Simulation summary

| formula | symmetry | functional | result |
|---|---|---|---|
| CaIrIn6 | P4/mmm | r2SCAN | Ca-3d N(EF) per eV per Ca atom 0.24; Ir-5d N(EF) per eV per Ir atom 0.37; In-5s N(EF) per eV per In atom 0.047; In-5p N(EF) per eV per In atom 0.31 |
| Ti₃Mo₃Ga₂ | Pmm2 | r2SCAN | N(EF) 1.17 per eV per atom |
| NaGe₂O₂(AsO₄) | C2/c | r2SCAN | mh at 28° to the (001) plane normal 2.0 m₀; mh* (∥ b) 5.4 m₀; hole effective mass along a direction 4° from [101̄] 14 m₀ |
| AgCu₂SiF₈ | P1̄ | r2SCAN+U | distance to the convex hull 94 meV per atom; crystallographic density Dx 4.64 g/cm^3 |
| Nb₅GaGe₂ | I4/mcm | r2SCAN | unscreened plasma frequency 2.79 eV; vF,rms 2.85 ×10⁵ m/s; ρλ 19.6 ×10⁻¹⁶ Ω m²; min. plasma freq. 2.55 eV; ħω_p (max) 3.23 eV; resistivity × MFP along the best axis 15.2 ×10⁻¹⁶ Ω m² |
| Co₂Rh₅Pt₂ | C2/m | r2SCAN | unscreened plasma frequency 4.61 eV; vF,rms 3.36 ×10⁵ m/s; ρλ 8.91 ×10⁻¹⁶ Ω m²; min. plasma freq. 4.15 eV; ħω_p (max) 5.01 eV; resistivity × MFP along the best axis 7.94 ×10⁻¹⁶ Ω m² |
| ZrOF2 | Pnna | r2SCAN | average volume of zirconium atoms by Bader partitioning 10.7 Å^3; average volume of oxygen atoms by Bader partitioning 19.8 Å^3; average volume of fluorine atoms by Bader partitioning 16.5 Å^3 |
| VW₆Mo | P4/mmm | r2SCAN | V-3d N(EF) per eV per V atom 0.54; W-5d N(EF) per eV per W atom 0.28; Mo-4d N(EF) per eV per Mo atom 0.31 |
| Nb₄SnC₂S | P6̄m2 | r2SCAN | imaginary part of the dielectric constant due to interband transitions at 3 eV 11; imaginary part of the dielectric constant due to interband transitions at 5 eV 11 |
| K₂Cu₃Ge₅O₁₄ | P1̄ | r2SCAN | relative change in magnetic moment per unit volumetric strain, (dM/M)/(dV/V) 0.00; hydrostatic bulk modulus 54.3 GPa |
| RbHg₂InS₄ | I222 | r2SCAN+rVV10 | energy separation ΔE to the next valence band 0.13 eV |
| Ba5(BO3)3(CN) | C2221 | r2SCAN | elastic shear modulus 22.4 GPa; Young's modulus 60.4 GPa; Poisson's ratio ν 0.35; crystallographic density Dx 4.77 g/cm^3; hydrostatic bulk modulus 65.9 GPa; universal elastic anisotropy index 0.32 |
| Ba₈As₅S | I4̄ | r2SCAN+rVV10 | ρλ along the worst axis 59.4 ×10⁻¹⁶ Ω m² |
| BaMg₃Ga | P2₁/m | r2SCAN | Ba-5d N(EF) per eV per Ba atom 0.98; Ga-4s N(EF) per eV per Ga atom 0.029; Ga-4p N(EF) per eV per Ga atom 0.71 |
| RbPSe₆ | Pca2₁ | HSE06 | theoretical band gap 2.68 eV |
| YFePdGe₂ | I4̄m2 | r2SCAN | magnetic moment per atom 0.00 μ_B/atom |